Computed values

1. Cs₂RbTlF₄ in P2/m: r²SCAN shifted to the HSE06 gap+SOC refractive index at long wavelengths 1.63, electronic permittivity 2.65, refractive index at 589 nm 1.65, birefringence at long wavelengths 0.005, birefringence at 589 nm 0.007, Abbe number 37
2. ScMgPt₆ in P4/mmm: r2SCAN (remark: metallic, and in good metals electrons carry most of the heat) bulk over shear modulus 2.28, longitudinal sound speed 4.48 km/s, transverse sound speed 2.36 km/s, mean sound speed 2.64 km/s, Debye temperature 315 K, minimum lattice thermal conductivity 0.83 W/(m K)
3. LaPuBr6 in R-3: r²SCAN+rVV10 nearest neighbours (Pu–Br) 2.87 Å, nearest neighbours (La–Br) 2.94 Å
4. Sr₃Mg₇Au₄ in C2/m: r2SCAN interband ε2 (0.5 eV) 100, interband ε2 (0.75 eV) 66, interband ε2 (1 eV) 40, interband ε2 (1.25 eV) 28, interband ε2 (1.5 eV) 20, interband ε2 (2 eV) 11
5. Ca₂Pd₄SnGe₃ in P4̄m2: r2SCAN states at the Fermi level 0.42 per eV per atom
6. RbIn₂AcBr₆ in R3: r²SCAN+rVV10 mean electron effective mass 1.20 electron masses
7. C₁₀H₁₀ClNO₄ in P2₁/m: r²SCAN+rVV10 elastic constant (C11) 19.0 GPa, elastic constant (C12) 14.0 GPa, elastic constant (C13) 9.3 GPa, elastic constant (C22) 45.7 GPa, elastic constant (C23) 12.5 GPa, elastic constant (C33) 21.5 GPa
8. Sr2AuP in Fm-3m: r²SCAN+rVV10 distance to the next valence band 0.97 eV
9. MgZn₅ in Cmmm: r2SCAN colour CIELAB (L*) 94, colour CIELAB (a*) 3, colour CIELAB (b*) 4, colour CIELAB (C*) 5
10. Ti₃Cu₄Ge₂ in P6̄2m: r2SCAN formation energy -0.38 eV per atom
11. BiAuF8 in P21/m: r²SCAN+rVV10 elastic constant (C11) 52.1 GPa, elastic constant (C12) 25.3 GPa, elastic constant (C13) 29.6 GPa, elastic constant (C22) 55.9 GPa, elastic constant (C23) 34.2 GPa, elastic constant (C33) 73.8 GPa
12. Sn₆SeS₅ in C2/m: r²SCAN+rVV10 mean Bader charge (Sn) 1.03 e, mean Bader charge (Se) -0.92 e, mean Bader charge (S) -1.05 e
13. Ca8PN4 in F-43m: r2SCAN field gradient Vzz (P) 0.00 ×10²¹ V/m², field gradient Vzz (N) -0.83 ×10²¹ V/m², field gradient's asymmetry (N) 0.00, quadrupole coupling size (N) 0.409 MHz, highest NQR line (N) 0.306 MHz
14. Eu₃Ag₂ in P4/mbm: r2SCAN permittivity at 633 nm (ε1) -6.2, permittivity at 633 nm (ε2) 11
15. Zr3Ni2Zn9 in Immm: r2SCAN reflectance (450 nm) 49 %, reflectance (550 nm) 52 %, reflectance (633 nm) 53 %, reflectance (650 nm) 54 %
16. K₂Mn₃(HPO₃)₄ in R3̄m: r²SCAN+U mean electron effective mass 9.00 electron masses